Simulation summary

Within PBEsol, Hf2RuNiBi2 (space group I-42d) is found to have a mean atomic volume of 20.5 Å³/atom.